Calculated properties

With r²SCAN ΔSCF, we obtain for a defect pair of a substitutional hafnium impurity at the zirconium site and a substitutional yttrium impurity at the zirconium site in m-ZrO2 (charge -1, atom: Hf with 7 O at 2.06 to 2.23 Å, part of the defect) (remark: such values missed their lab check, which had only other elements; the frozen core may make Hf's shifts 10 to 20% too large) a Hf 4f XPS chemical shift vs. Hf on the Zr site (q = 0) of -0.17 eV, an initial-state contribution to the Hf 4f core-level shift relative to substitutional Hf on the Zr site in charge state 0 of -0.17 eV and a final-state contribution to the Hf 4f core-level shift relative to Hf on the Zr site in charge state 0 of 0.00 eV.

With RPBE on r²SCAN geometries, we obtain for vacancy-mediated niobium diffusion in cubic Hf1 N1 (space group Fm-3m) (Hf-substitutional, in a pair with V_Hf, rich limits at Δμ_i = 0 or zero vacancy formation energy, whichever is reached first, without other compounds) (remark: the same calculation in r2SCAN missed its lab check; diffusion in real samples may be far faster) an activation energy of diffusion with equilibrium vacancies, Hf-rich of 5.02 eV and an activation energy of diffusion with equilibrium vacancies, N-rich of 4.26 eV.

Calculations on carbon trapped by the aluminum vacancy in tetragonal Al3 Ru2 (space group I4/mmm) (most favorable of the nonequivalent Al sites, C surrounded by 4 Ru and 1 Al, counting the cost of creating the vacancy, C supplied by CH4 with H2 evolution, Al chemical potential from its elemental phase) with PBEsol on rescaled r²SCAN geometries (remark: not checked against measurements) yield an energy of solution ΔE_sol (ZPE not included) of 3.80 eV and a ZPE-corrected solution energy (ZPE from r2SCAN) of 3.24 eV.

With PBEsol ΔSCF on HSE06 geometries, we obtain for an O atom (bonded to 3 Al at 1.75 to 1.99 Å; 2.7 Å from the defect's centre; 1.3 Å into the amorphous Al2O3 from the interface) at an O vacancy with added H (charge +1; 0.9 Å into the amorphous Al2O3 from the interface) in a stack of a-Al2O3/β-Ga2O3(-201) (remark: atoms' shifts narrowly missed their lab check; one small model of the interface; the glass has partly ordered; includes this model's interface dipole) an O 1s binding-energy shift (ΔE_B) with respect to the average line in the β-Ga2O3 without the defect of 0.57 eV, an initial-state part of the O 1s shift (relative to the mean line inside the β-Ga2O3 without the defect) of -0.24 eV and a final-state (screening) part of the O 1s shift (relative to the mean line inside the β-Ga2O3 without the defect) of 0.81 eV.

Calculations on a Zn atom (bonded to 4 O; 2.77 Å from the defect) at an O vacancy holding one H (charge -1; as H on metal; the missing O was bonded to 1 Ga and 3 Zn; nearest metals Zn at 1.7 Å, Ga at 1.9 Å, Zn at 1.9 Å, Zn at 2.0 Å and Zn at 3.5 Å) in amorphous Ga-Zn oxide (Ga:Zn = 1:2) with LAK on r²SCAN geometries (remark: such values missed their lab check; a learned potential made the glass; it may ionize in a larger cell; metals trap two of the electrons, and in HSE06 such forms are almost never as stable as charge +1) yield a QCC C_Q for Zn-67 of 13.9 MHz.

Calculations on a C atom (bonded to 2 H, N and C; one of 3 alike) of intact adsorbed NEt3 on bare Co(0001) surface (surface coverage 1.19 nm⁻²) with r²SCAN ΔSCF on r²SCAN+rVV10 geometries (remark: not checked against measurements) yield an initial-state part of the C 1s shift (relative to C bonded to 2 H, N and C in gaseous NEt3, after adding the adsorbate-free surface's work function) of 1.79 eV.

Calculations on the band of the Hf-O stretch of OH bonded to two Hf (mixed with the antisymmetric Hf-O stretch of O bonded to four Hf; antisymmetric Hf-O stretch of O bonded to C and two Hf; one mode per cell) at the reacting site after the step O-H* + Hf(OMe)4 → O-Hf(OMe)3* + MeOH on hydroxylated (-111) surface of monoclinic HfO2 with 2.3 terminal OH/nm² and 2.3 bridging OH/nm² (cell area 1.3 nm²) with rev-vdW-DF2 (remark: the product may have lower forms) yield a d_avg of the bonds involved in the stretching mode of 2.111 Å.

With DFT-HSE06, we obtain for a Hf atom (bonded to 5 O at 1.93 to 2.13 Å; 2.1 Å from the defect's centre; 1.5 Å into the amorphous HfO2 from the interface) at an O vacancy (charge 0; 0.5 Å into the amorphous In3GaZn2O8 from the interface) in a stack of a-HfO2/a-In3GaZn2O8 stack (remark: one small model of the interface) a net charge on Hf from ground-state IAO population analysis of 1.45 e.

Calculations on the gas-phase reaction PtHF5 + H2 → PtH2F4 + HF with PW6B95-D3(BJ)//ωB97X-D3(BJ) (remark: the same calculation in ωB97M-V missed its lab check on activation energies; DFT didn't confirm the whole path; a species has a lower, rearranged form; strong spin-orbit coupling is left out) yield a ΔH_TS (T = 298 K, triplet, step 2/2, rel. to separated reactants) of -116.3 kJ/mol.

Calculations on Pd in place of one Ni atom 2.0 Å below the ferromagnetic Ni(111) surface with rev-vdW-DF2 (remark: this method missed its lab check on pure metals) yield a Pd-for-Ni substitutional energy E_subst (reference states: pure solid Pd, pure ferromagnetic solid Ni) of 0.32 eV and an E_seg (vs. equivalent site 4.0 Å deep, negative when this site is preferred) of 0.06 eV.

With TASK on r²SCAN geometries, we obtain for cubic SrTiO3 (Pm-3m) containing 6.2×10²⁰ cm⁻³ substitutional La on Sr sites (3.7% site fraction) (periodically doped with neutral impurities, r2SCAN cell parameters from before doping, excluding SOC) (remark: not checked against measurements; forms that distort the whole host were lower) a height of the Fermi level above the conduction band bottom of 0.102 eV.

With RPBE ΔSCF on r²SCAN+rVV10 geometries, we obtain for an O atom (in CO; bonded to C; O-C 1.15 Å) of reacted Cr(CO)6 (split into C4CrO4 (on Rh) and 2 × CO (on Rh)) on bare Rh(111) (coverage 1.01 per nm²) (remark: not checked against measurements; other products may be lower) a ΔBE(O 1s) vs. O bonded to C in Cr(CO)6(g) (adsorbate-free surface work function Φ added) of -2.74 eV.

With RPBE//rev-vdW-DF2, we obtain for the reaction SiH2I2* → SiHI2* + H* on Co/Si-terminated CoSi(100) precovered with 3.2 Me-amd per nm² (1.56 nm² cell, Me-amd: N,N'-dimethylacetamidinate) (remark: the layer has a lower arrangement that the search missed; the barrier may be too low, as DFT didn't follow the whole path; any barrier to entering the layer is left out) a TS energy vs. gas-phase reactant of 2.45 eV.

With r²SCAN with HSE06 band edges, we obtain for the argon interstitial in tetragonal Hf1 O4 Si1 (space group I41/amd) (remark: the carriers may be the host's own; a lower state may be missing) a minimum stable charge q_min of -2 e.

Calculations on an O vacancy (charge 0; 0.3 Å into the amorphous ZrO2 from the interface; nearest its centre are Si at 1.4 Å, Zr at 2.0 Å and O at 2.5 Å) in a stack of a-ZrO2/a-SiO2 stack with PBEsol on HSE06 geometries (remark: atoms' shifts narrowly missed their lab check; one small model of the interface) yield a defect-induced initial-state Si 2p CLS of a single atom at 1.4 Å from the centre of the defect of -0.76 eV, a defect-induced initial-state Zr 3d CLS of a single atom at 2.0 Å from the centre of the defect of 0.01 eV, a defect-induced O 1s XPS binding energy shift in the initial-state approximation for an atom located 2.5 Å from the center of the defect, ranked 3rd of the 3 types there in descending order of value of -0.44 eV, a defect-induced ΔE_B(O 1s) (initial state, one atom 2.5 Å from the defect center, 2nd highest of 3 distinct values there) of -0.28 eV, a defect-induced O 1s core-level binding energy shift (initial-state approximation, single atom at 2.5 Å from the defect centre, highest-valued of 3 groups there) of 0.09 eV and a defect-induced initial-state O 1s CLS of a single atom at 2.7 Å from the centre of the defect of -0.47 eV.

With r²SCAN ΔSCF on r²SCAN+rVV10 geometries, we obtain for a Ti atom (in Cl3Ti; bonded to 3 Cl, and to 2 Ge and 2 Si of the surface) of reacted TiCl4 (split into Cl3Ti (on Ge and Si) and Cl (on Si)) on p(2×2) asymmetric-dimer phase of clean Si0.5Ge0.5(100) (surface coverage 0.82 nm⁻²) (remark: its lab check passed, but had no case like this; one random arrangement of the alloy; its calibration, in a metal, may not carry over; other products may be lower; less sure, as electrons probably drifted into a level that the hole pulls down; less sure for a transition metal in a compound) a Ti 2p3/2 core-level binding energy (CLBE, from the surface's pre-adsorption vacuum level, aligned to one measured peak) of 460.64 eV.

Calculations on the reactant complex of the gas-phase protolysis Al(C2H5)2(OH) + H2O → Al(C2H5)(OH)2 + C2H6 (singlet) with ωB97X-D3(BJ) yield an entropy relative to the separated reactants at 298 K and 1 bar of -139.4 J/(mol K) and a Hirshfeld charge of the first reactant fragment of -0.23 e.

Calculations on the band of the Mo-O stretch of O bonded to Mo and Ti (one mode per cell) at the reacting site before the step MoO2Cl* → MoO2* + Cl* (earlier: MoO2Cl2 dissociates at its bond to Cl) on bare anatase TiO2(101) (1.2 nm² cell) with rev-vdW-DF2 (remark: such values missed their lab check in r2SCAN+rVV10) yield a harmonic vibrational wavenumber ν̃ of 856 1/cm.

With r²SCAN+rVV10, we obtain for the manganese interstitial in greenockite (CdS) a Mn–S nearest-neighbour bond length for charge +2 of 2.45 Å and a Mn–S nearest-neighbour bond length for charge +1 of 2.35 Å.

Calculations on an O atom (bonded to 2 Ga and 1 Zn at 1.84 to 2.13 Å) in amorphous InGaZnO4 (cooled at 3 K/ps) (defect-free, quenched sample 6) with r²SCAN with semicore states (remark: such values missed their lab check; a learned potential made the glass; the sign means little, as η is near 1) yield a ¹⁷O quadrupolar coupling constant C_Q of -5.34 MHz.

Calculations on the ligand transfer F* + BBr3 → Br* + BFBr2, which hands Br to a top Al atom (originally bonded to 6 F) on six-coordinate site of α-AlF3(01-12) (1.92 nm² surface cell) with RPBE//r²SCAN+rVV10 (remark: not checked against measurements) yield a pre-reaction adsorption energy, negative for a bound state of 0.24 eV, a reaction energy from the separated reactants to the separated products of -0.14 eV, an energy of the adsorbed products relative to the separated reactants, before desorption of -0.02 eV and a reaction energy of the product desorption step of -0.12 eV.

Calculations on H elimination from adsorbed Si3H8 to adsorbed SiH3SiHSiH3 on Si-terminated IrSi(011) (lattice axes b < a < c) carrying 8.9 Cl/nm² (surface cell area 1.57 nm²) with harmonic transition-state theory on r²SCAN+rVV10//rev-vdW-DF2 (remark: the same calculation in rev-vdW-DF2 missed its lab check on clean surfaces' barriers; any barrier to entering the layer is left out) yield a log10(reaction probability per collision from the gas) at 300 °C, site blocking by the layer ignored of -8.9.

Calculations on NiAl(110)/3C-SiC(111) CSL heterointerface (Si-terminated SiC) with interstitial C (solute coverage 1 atom per 1.16 nm², 10:14 coincidence cell, 10.9° rotation, SiC strained 1.4% and -0.6%) with DFT-r2SCAN (remark: this method missed its lab check; an idealized interface, with no sites tried inside the SiC) yield a Rice-Wang change in work of separation per solute atom, solute on the NiAl fracture surface (negative if embrittling) of 0.10 eV.

Calculations on the β-Si3N4(0001) surface with initial F and NH coverages of 6.0 and 6.0 nm⁻², respectively, after uptake of 5.3 HF per nm² (1.50 nm² surface cell) with HSE06//r²SCAN+rVV10 (remark: a rebuilt layer, which a real surface needn't reach) yield a shift of the vacuum level from the unmodified surface, relative to the potential deep in the slab of -0.55 eV.

Calculations on an H atom (neighbours Zn at 1.60 Å (which has 3 O), In at 2.19 Å (6 O); nearest O at 2.52 and 2.61 Å) at interstitial H (charge -1; as H on metal; nearest metals Zn at 1.6 Å, In at 2.2 Å, Zn at 2.4 Å, In at 3.1 Å and Zn at 3.1 Å) in amorphous In-Zn-O with In:Zn = 1:2 with DFT-r2SCAN (remark: such values missed their lab check, which had only other elements; a learned potential made the glass; usually not the lowest form at this charge) yield a ²H quadrupolar coupling constant (C_Q) of 0.069 MHz and a quadrupolar asymmetry of 0.02.

Calculations on a regular Si-O bond near the interface of SiO2 on Si0.5Ge0.5(001) strained to Si (0.6 Å into the Si0.5Ge0.5 from interface 1, total charge 0, reaction: Si-O + NH3 → Si-NH2 + H-O) with HSE06 + transition-state theory with a kT/h prefactor (remark: one path at one site in one model; the bonds that change differ from those named; not checked against measurements) yield a log10 of the forward rate constant (s⁻¹) from the ZPE-corrected barrier at 125 °C of -6.3 and a log10 of the forward rate constant (s⁻¹) from the ZPE-corrected barrier at 400 °C of 1.8.

Calculations on a defect pair of a substitutional chlorine impurity at the carbon site and a silicon antisite on the carbon site in 4H-SiC (space group P63mc) (4H polytype, charge +2, Cs symmetry, local vibrational mode: the 2nd highest of 2, in a phonon gap) with PBEsol at r²SCAN's lattice (remark: its lab check passed, but had no case like this) yield an ω_harm of 666 1/cm.

With TASK on r²SCAN geometries, we obtain for the P6₃mc phase of AlN with 1.39% of its aluminum atoms replaced by carbon (6.7×10²⁰ cm⁻³) (neutral-dopant supercell, cell held at the pristine r2SCAN lattice, mirror-only site symmetry, spin-orbit coupling omitted) (remark: not checked against measurements; another form is close in energy, and other methods may prefer it) a calculated mean energy of the minority-spin C p level in the gap above the valence band edge of 5.47 eV, a calculated minority-spin C p in-gap band minimum relative to the VBM of 5.38 eV, a calculated highest energy of the minority-spin C p-like gap state above the top of the valence band of 5.50 eV, a minority-spin in-gap C p level occupation of 0.0 % and a localisation on C of the minority-spin C p defect level in the gap of 50 %.

With DFT-r2SCAN, we obtain for an In atom (bonded to 5 O; 3.96 Å from the defect) at interstitial H (charge -1; as a hydroxyl; nearest metals Zn at 2.3 Å, In at 2.5 Å, In at 2.7 Å, In at 2.8 Å and In at 2.9 Å) in amorphous In-Zn-O with In:Zn = 2:1 (remark: such values missed their lab check, which had only other elements; a learned potential made the glass; it may ionize in a larger cell; metals trap two of the electrons, and in HSE06 such forms are almost never as stable as charge +1) a ¹¹⁵In quadrupole coupling C_Q (eQV_zz/h) of -146 MHz and a quadrupolar asymmetry of 0.38.

With DFT-r2SCAN, we obtain for an O atom (bonded to 2 In and 2 Zn; 3.03 Å from the defect) at an O vacancy holding one H (charge -1; as H on metal; the missing O was bonded to 3 In and 1 Zn; nearest metals Zn at 1.7 Å, In at 1.9 Å, In at 2.7 Å, Zn at 3.1 Å and In at 3.2 Å) in amorphous In-Ga-Zn-O (In:Ga:Zn = 5:1:6) (remark: not checked against measurements; a learned potential made the glass; metals trap two of the electrons, and in HSE06 such forms are almost never as stable as charge +1; without the cell's charged background, about 0.2 eV higher per unit of positive charge; with the core hole its sign may differ) a ΔE_B(O 1s, initial state) with respect to the pristine-film O average of -0.08 eV and an O 1s binding energy shift in the initial-state approximation, relative to the same atom without the defect of -0.21 eV.

With LC-ωPBE-D3(BJ)/SMD//B3LYP-D4, we obtain for the aqueous reaction HOCl + H16Si10 (SMILES [SiH2]1[SiH]2[SiH2][SiH]3[SiH2][SiH]1[SiH2][SiH]([SiH2]2)[SiH2]3) → HCl + H16OSi10 (SMILES O[Si]12[SiH2][SiH]3[SiH2][SiH]([SiH2][SiH]([SiH2]3)[SiH2]1)[SiH2]2) (1 M in pure H2O, no dissociation, no explicit solvent waters) (remark: checked against only a few measurements) a Gibbs free energy change for the reaction at 25 °C of -314.2 kJ/mol.

Calculations on bulk diffusion of Sn in Mo with RPBE (remark: the same calculation in r2SCAN missed its lab check) yield a relative stability of substitutional Sn (energy above the lowest-energy Sn state there) of 0.00 eV and an energy of the Sn–vacancy pair on the Mo lattice sites above the Sn ground-state configuration there of 2.14 eV.